Simulation summary

When a 2D sheet of CoC$_{2}$N$_{2}$S$_{2}$ (both in-plane lattice constants changed by +3%) is calculated with LDA, the ⟨d$_{NN}$⟩ is 1.405 angstrom, the thickness d from the bottommost to the topmost atom is 2.698 angstrom, the shortest N nearest-neighbour distance is 1.178 angstrom and the maximum distance from N to its first-shell neighbors is 1.178 angstrom.

We ran r2SCAN on Ti2V4TaNbSi8 (space group Amm2) (-2.4% uniaxial strain along [100]) (remark: doubtful: it relaxed to a cell whose proportions differ from the given one's by over 8%) and found that its average DOS within approximately ±0.4 eV of the Fermi level is 0.592 states/eV per atom, its E$_{strain}$ is 0.098 meV per atom and its applied uniaxial stress (σ > 0 for tension) is 0.234 GPa.

We ran r2SCAN on ordered InTe$_{0.5}$S$_{0.5}$ (space group Ima2, orthorhombic) (at 1 gigapascals) and found that its atomic volume is 28.7 Å^3/atom.

When ThAl4C4 (space group I4/m) is calculated with PET-OMat-S (machine-learned potential), the atomic volume is 12.7 Å^3/atom.